Relaxed structures from a DFT study of interstitial O near the interface of orthorhombic Hf0.5Zr0.5O2(100) on amorphous SiO2

They can include metastable forms and reference structures, such as a clean host or a free molecule. Learned potentials proposed many of the starting structures, and made any amorphous part.

A periodic cell (Hf50O349Si74Zr50, charge -2), relaxed in HSE06:
523
Lattice="11.3553 11.343 0 -11.2586 11.343 0 0 0 25.8547" pbc="T T T"
O -2.55 5.915 0.017
O 3.035 5.993 0.049
O 6.464 12.567 0.023
O -2.582 17.2 0.015
O -1.466 7.965 0.143
O 8.891 11.998 0.067
O 3 17.275 0.11
O -1.52 19.261 0.078
O -0.015 21.472 0.055
O -6.302 7.644 0.216
O 5.085 7.62 0.213
O -3.978 8.86 0.178
O 0.054 10.143 0.249
O -4.481 12.375 0.221
O 0.546 6.8 0.336
O 7.365 8.855 0.326
O -1.899 13.192 0.311
O 5.274 15.592 0.329
O 0.462 18.079 0.331
O -8.834 10.861 0.361
O 2.603 10.933 0.352
O -6.311 15.498 0.396
Hf 1.35 4.982 0.904
Zr -8.881 13.08 0.926
Hf -7.713 9.258 1.046
Hf 3.729 9.292 0.975
Zr 2.514 13.125 0.987
Zr -2.121 15.442 0.986
Hf 1.205 16.295 1.017
Zr -1.994 4.209 1.134
Zr 6.933 10.841 1.134
Zr 4.678 5.835 1.346
Zr -4.452 10.639 1.342
Zr 4.74 17.193 1.313
Zr 0.068 19.872 1.27
O -0.846 2.602 1.447
Hf -3.083 7.424 1.384
Hf 10.422 11.844 1.411
Hf -5.354 14.112 1.355
Hf 6.072 14.175 1.374
Zr 0.092 8.436 1.483
Hf -0.757 11.871 1.465
Hf -2.994 18.717 1.463
O -2.489 10.759 1.781
O -7.031 12.966 1.775
O 4.346 13.101 1.838
O -4.742 6.315 1.947
O 2.065 8.672 1.898
O 8.74 10.481 1.946
O -0.323 15.07 1.881
O -4.631 17.489 1.864
O 1.961 19.763 1.885
O 1.96 3.321 2.304
O 5.457 10.116 2.325
O -0.154 4.776 2.416
O -6.058 10.101 2.381
O -3.619 14.662 2.45
O 0.945 1.009 2.454
O 2.945 5.602 2.52
O 0.989 12.418 2.48
O 2.073 14.713 2.477
O 7.781 14.7 2.533
O -2.532 5.663 2.644
O -1.564 7.94 2.633
O 4.298 7.869 2.63
O -2.349 16.911 2.626
O 3.193 16.909 2.592
O -1.316 19.227 2.629
O -7.124 7.876 2.663
O 6.629 12.387 2.67
O -0.205 21.52 2.698
O -0.258 10.195 2.813
O -4.801 12.347 2.775
O -3.895 8.856 2.889
O -6.054 15.502 2.959
O 5.333 15.479 2.98
O 0.757 17.499 2.97
O 0.658 7.03 3.08
O 7.55 8.435 3.139
O -8.309 10.744 3.062
O 3.097 10.894 3.091
O -1.458 12.98 3.114
O 9.781 12.649 3.292
Zr 0.08 2.791 3.356
Zr 2.526 7.497 3.648
Zr -6.71 11.859 3.607
Zr 4.727 11.906 3.616
Zr 0.299 14.186 3.632
Zr 2.478 18.674 3.628
Zr -4.258 5.145 3.706
Zr -4.199 16.477 3.666
Zr -2.046 9.689 3.773
Zr 9.26 9.689 3.77
Hf -0.934 6.133 3.917
Hf 3.35 4.111 3.978
Hf -5.663 8.616 3.957
Hf 5.725 8.613 3.969
Hf -10.086 10.919 3.986
Hf 1.318 10.931 4.032
Hf -3.31 13.157 4.027
Hf 3.482 15.431 4.009
Hf 8 13.141 4.086
Hf -0.951 17.642 4.054
O -7.757 13.388 4.437
O 5.827 6.525 4.494
O -5.461 6.583 4.525
O 3.618 13.377 4.505
O 1.308 20.133 4.518
O -1.098 4.066 4.556
O 8.014 11.045 4.584
O -3.184 11.136 4.566
O -0.901 15.584 4.558
O 1.472 8.961 4.665
O 0.501 1.353 5.01
O -6.227 10.362 5.02
O 5.094 10.366 5.016
O 2.785 5.879 5.059
O -1.709 8.135 5.112
O 0.578 12.647 5.056
O -3.969 14.911 5.059
O 7.321 14.933 5.124
O 2.831 17.17 5.107
O -1.665 19.426 5.123
O 1.686 3.621 5.213
O -2.795 5.84 5.239
O 1.743 14.916 5.243
O -2.781 17.167 5.246
O -7.363 8.106 5.27
O 4.009 8.109 5.274
O -0.563 10.392 5.317
O 6.225 12.66 5.33
O -0.528 21.736 5.288
O -5.058 12.652 5.361
O -4.303 8.847 5.646
O 0.166 6.485 5.7
O 6.946 8.815 5.746
O -8.823 11.137 5.712
O -6.603 15.614 5.681
O 4.747 15.64 5.721
O 0.26 17.884 5.739
O 2.528 11.177 5.775
O -2.077 13.386 5.767
O 9.131 13.337 5.861
Zr -8.984 13.202 6.234
Zr -2.206 4.085 6.324
Zr 4.591 6.347 6.265
Zr 0.079 8.631 6.253
Zr -4.441 10.904 6.285
Zr 6.852 10.899 6.31
Zr 2.383 13.185 6.303
Zr -2.146 15.425 6.311
Zr 4.638 17.714 6.288
Zr 0.135 19.984 6.277
Hf 1.369 5.152 6.642
Hf -3.144 7.443 6.576
Hf -7.663 9.713 6.598
Hf 3.642 9.693 6.605
Hf -0.88 11.991 6.622
Hf 10.423 11.997 6.603
Hf -5.426 14.243 6.648
Hf -3.124 18.778 6.612
Hf 5.911 14.255 6.674
Hf 1.425 16.492 6.662
O -4.869 6.271 7.128
O -4.829 17.583 7.124
O 1.98 19.938 7.148
O -0.354 4.002 7.186
O 1.928 8.578 7.178
O 8.684 10.84 7.204
O -2.625 10.877 7.205
O -7.142 13.116 7.178
O 4.193 13.141 7.233
O -0.306 15.353 7.191
O 0.831 1.163 7.586
O -5.906 10.26 7.636
O 0.879 12.509 7.611
O 3.145 5.687 7.675
O -1.394 7.978 7.669
O 5.384 10.256 7.661
O -3.644 14.798 7.721
O 3.195 17.035 7.693
O -1.352 19.32 7.676
O -0.262 10.233 7.84
O 7.667 14.803 7.768
O -0.213 21.583 7.828
O 1.993 3.419 7.934
O -2.527 5.718 7.857
O -7.03 8.01 7.873
O 4.278 8.001 7.883
O -2.478 17.049 7.86
O -4.746 12.529 7.991
O 6.577 12.518 7.99
O 2.044 14.767 7.954
O 0.765 6.293 8.348
O -3.776 8.612 8.319
O 7.529 8.586 8.358
O -8.232 10.839 8.375
O 3.075 10.848 8.397
O -1.483 13.137 8.435
O -6.02 15.336 8.413
O 5.296 15.357 8.427
O 0.817 17.64 8.353
O -1.522 1.778 8.454
Zr 0.184 2.909 8.942
Zr -4.357 5.256 8.914
Zr 2.505 7.454 8.876
Zr -2.072 9.759 8.883
Zr 9.235 9.761 8.886
Zr -6.527 12.009 8.936
Zr -4.317 16.584 8.909
Zr 2.557 18.802 8.876
Zr 4.793 12.001 8.964
Zr 0.234 14.247 8.954
Hf -10.081 10.85 9.135
Hf -1.085 6.446 9.183
Hf 1.227 10.841 9.151
Hf -1.039 17.788 9.187
Hf 3.423 4.066 9.337
Hf -5.592 8.737 9.273
Hf 5.705 8.728 9.29
Hf -3.33 13.295 9.344
Hf 7.986 13.298 9.357
Hf 3.483 15.409 9.353
O -5.595 6.65 9.698
O 5.71 6.635 9.698
O 1.228 8.793 9.681
O 1.274 20.14 9.662
O -0.986 4.381 9.836
O -0.931 15.726 9.839
O -2.992 11.309 9.989
O 8.317 11.305 10.002
O -7.711 13.342 9.994
O 3.601 13.341 10.015
O 0.665 1.241 10.096
O 0.702 12.579 10.11
O -1.697 8.184 10.246
O -6.116 10.502 10.223
O 5.191 10.495 10.248
O 2.745 5.85 10.258
O 2.794 17.199 10.26
O -1.646 19.527 10.251
O -2.885 6.004 10.407
O -0.584 10.405 10.371
O -3.949 15.076 10.409
O 7.356 15.081 10.429
O -2.838 17.344 10.407
O -0.53 21.753 10.361
O 1.612 3.572 10.624
O -7.407 8.236 10.56
O 3.903 8.229 10.575
O -5.054 12.83 10.637
O 6.256 12.826 10.643
O 1.66 14.914 10.632
O -4.279 8.987 10.947
O 0.019 6.585 11.018
O 7.023 8.985 10.967
O -6.589 15.675 11.048
O 0.073 17.93 11.014
O -9.021 10.873 11.121
O 2.278 10.867 11.14
O -2.095 13.586 11.148
O 4.721 15.683 11.057
O -2.145 2.245 11.158
Zr 4.469 6.43 11.449
Zr 0.131 8.695 11.449
Zr 4.518 17.782 11.446
Zr 0.183 20.041 11.438
Zr -2.255 4.309 11.492
Zr -9.072 12.922 11.5
Zr 2.23 12.917 11.512
Zr -2.209 15.648 11.488
Zr -4.56 10.997 11.667
Zr 6.745 10.99 11.686
Hf -1.284 11.782 11.664
Hf 10.02 11.781 11.66
Hf 1.242 5.295 11.846
Hf -3.068 7.59 11.833
Hf 1.288 16.636 11.848
Hf -3.018 18.93 11.835
Hf -5.345 14.416 12.096
Hf 5.963 14.418 12.103
O -4.912 6.407 12.162
O 6.394 6.405 12.164
O 1.809 8.271 12.32
Hf -7.956 9.529 12.304
Hf 3.344 9.52 12.329
O 1.865 19.62 12.304
O -0.431 4.022 12.514
O -0.393 15.368 12.52
O 0.274 1.513 12.593
O -2.854 11.153 12.602
O 8.457 11.155 12.612
O 0.318 12.855 12.599
O 3.006 5.855 12.833
O 3.055 17.195 12.831
O -1.412 8.213 12.89
O -1.355 19.554 12.884
O -0.291 21.707 12.936
O -2.519 5.835 12.991
O -0.347 10.364 12.95
O -7.792 12.373 12.969
O 3.504 12.368 12.98
O -2.469 17.177 12.99
O -6.144 10.424 13.064
O 5.157 10.423 13.084
O -5.176 12.64 13.134
O 6.121 12.641 13.145
O -6.679 7.766 13.19
O 4.628 7.762 13.201
O -3.798 15.181 13.222
O 7.504 15.183 13.235
O 1.911 3.304 13.258
O 1.938 14.657 13.261
Si 0.299 2.899 13.395
Si 0.329 14.24 13.402
O -4.01 8.318 13.535
O 7.303 8.308 13.545
Si -5.189 7.269 13.572
Si 6.12 7.264 13.578
O -6.712 14.797 13.575
O 4.582 14.795 13.571
O 0.803 5.871 13.775
Si -6.47 11.876 13.766
Si 4.827 11.877 13.78
O 0.852 17.224 13.774
Si -0.976 9.312 14.021
Si -0.915 20.655 14.008
Si -3.487 5.184 14.139
Si -3.436 16.522 14.134
O -8.584 9.89 14.186
O 2.711 9.88 14.209
Si 2.275 6.156 14.323
Si 2.326 17.501 14.318
Si 3.176 3.541 14.374
Si 3.211 14.888 14.367
O -4.803 6.057 14.621
O -4.754 17.388 14.621
O 0.294 8.766 14.84
O 0.359 20.114 14.824
O -0.212 2.715 14.865
O -0.219 14.033 14.858
O -2.117 9.619 15.127
O 9.21 9.617 15.121
O 2.9 4.917 15.166
O 2.508 7.465 15.219
Si 1.863 8.96 15.208
O 2.945 16.262 15.166
O 2.574 18.814 15.203
Si 1.93 20.307 15.182
O -6.502 12.016 15.396
O 4.777 12.02 15.409
O -2.601 4.997 15.476
O -8.379 13.731 15.478
O 2.889 13.725 15.452
O -2.551 16.328 15.471
O 0.418 11.642 15.979
O -10.905 11.659 15.999
Si -0.231 1.801 16.188
Si -0.177 13.12 16.185
Si -7.145 13.177 16.354
Si 4.105 13.177 16.352
O -1.721 18.694 16.434
O -1.82 7.369 16.47
O 9.557 12.991 16.536
O -6.163 14.471 16.532
O 5.084 14.471 16.54
Si -2.119 8.962 16.619
O -1.722 12.919 16.605
Si -2.031 20.282 16.602
Si -1.916 5.779 16.726
O 1.761 9.573 16.732
Si -1.826 17.107 16.7
O 1.834 20.922 16.703
O -0.427 16.361 17.032
O -0.523 5.035 17.093
Si 0.516 10.516 17.166
Si 0.587 21.849 17.153
O 0.537 2.655 17.323
O 0.619 13.993 17.287
O 7.799 9.125 17.391
O -3.552 9.181 17.403
O -0.882 9.693 17.388
O -3.737 14.35 17.363
O 7.507 14.369 17.361
O -0.81 21.026 17.384
O 3.63 12.762 17.849
Si 8.752 13.492 17.835
Si -5.194 14.884 17.754
Si 6.045 14.872 17.77
O -7.576 12.735 17.86
Si -2.507 13.482 17.89
Si -0.243 3.817 18.139
O -2.735 5.551 18.08
Si -0.147 15.162 18.099
O -5.136 16.462 18.133
O 6.083 16.452 18.145
O -2.6 16.88 18.083
O -10.499 11.331 18.522
O 0.734 11.399 18.518
O 8.225 12.188 18.607
O -1.591 3.082 18.698
O -1.481 14.439 18.703
Si -4.307 8.916 18.844
O -3.04 12.24 18.751
Si 7.135 8.879 18.871
Si -4.032 5.803 18.962
O -5.686 14.059 19.048
Si -3.891 17.112 18.982
O -5.925 9.031 19.126
O 5.552 14.021 19.053
O -4.066 7.377 19.208
O 5.535 9.049 19.187
Si -6.996 13.164 19.33
Si 4.207 13.164 19.327
O 0.726 15.671 19.327
O -3.902 18.684 19.254
O 0.629 4.31 19.377
O 1.334 6.85 19.697
O 1.296 18.228 19.691
O 0.837 9.377 19.94
O -3.646 9.946 19.894
O 7.898 9.89 19.873
Si 0.321 10.882 19.998
Si -2.781 11.296 20.028
Si 8.513 11.375 19.967
Si 0.351 22.273 20.005
O -6.546 11.846 20.118
O 4.562 11.795 20.075
O 0.553 20.689 20.05
O -1.258 10.878 20.17
O 10.078 11.295 20.237
O -3.887 5.097 20.392
Si 1.181 5.4 20.4
O -8.269 8.706 20.418
O -7.938 13.978 20.377
O 3.301 13.998 20.396
O -3.759 16.35 20.389
Si 1.19 16.769 20.382
O 3.228 8.545 20.494
Si 1.658 8.178 20.567
Si -6.659 8.764 20.574
Si 4.819 8.756 20.635
Si 1.549 19.562 20.575
O 2.653 5.042 20.922
O 2.654 16.433 20.933
O -10.19 11.699 21.142
O 7.857 12.214 21.146
O 0.918 11.735 21.218
O -6.142 15.675 21.226
O 5.083 15.71 21.219
O -6.126 7.426 21.315
O -3.158 12.135 21.33
Si 3.604 3.864 21.428
O 5.455 7.459 21.359
Si 3.579 15.235 21.444
O 0.226 5.53 21.702
O -6.25 9.896 21.656
O 5.13 9.951 21.688
Si -6.544 11.468 21.697
Si 4.641 11.48 21.667
Si -4.618 15.89 21.675
Si 6.595 15.984 21.664
O 0.209 16.852 21.669
O 1.037 7.978 22.053
O 1.06 19.274 22.092
O -3.984 14.516 22.205
O 7.25 14.619 22.173
Si 7.159 13.029 22.318
O 3.223 11.615 22.364
O -7.946 11.738 22.386
O 5.633 12.515 22.401
Si -3.957 12.932 22.449
O -5.449 12.326 22.511
Si -9.524 11.918 22.581
Si 1.671 11.904 22.632
O -4.798 5.786 22.805
Si 0.515 6.651 22.849
O -4.628 17.029 22.824
Si 0.491 17.944 22.847
Si -5.838 7.029 22.866
Si 5.665 6.986 22.894
O 3.401 3.599 23.012
O 3.354 14.979 23.029
O 1.42 2.056 23.144
O 1.431 13.39 23.219
O 4.247 6.688 23.579
O 4.154 18.004 23.616
O -5.14 8.233 23.713
O -10.028 10.822 23.667
O 7.971 12.722 23.659
O -0.846 18.071 23.729
O 1.762 6.275 23.78
O -0.792 6.763 23.771
O 6.402 8.134 23.778
O 1.197 10.83 23.755
O -3.154 12.706 23.831
O 1.688 17.541 23.829
Si 2.541 2.771 24.114
Si 2.543 14.146 24.171
Si 2.992 6.965 24.589
Si 2.907 18.243 24.651
O -7.927 13.01 24.957
O 3.405 13.083 24.995
O 2.865 8.483 25.098
Si -5.388 8.684 25.23
Si 7.904 13.025 25.215
O 2.762 19.766 25.154
Si 6.049 8.635 25.259
Si -10.158 10.986 25.261
Si -3.289 13.204 25.341
Si -1.023 17.736 25.327
O 1.907 3.53 25.442
Si -0.972 6.454 25.374
Si 1.205 10.996 25.356
O 5.371 10.08 25.525
O 1.927 14.87 25.543
O -0.483 4.807 25.648
O -6.063 10.093 25.641
O -0.542 16.104 25.572
O 0.58 1.105 25.737
O -3.781 14.707 25.672
O 0.685 12.475 25.824
O 7.992 14.524 25.785
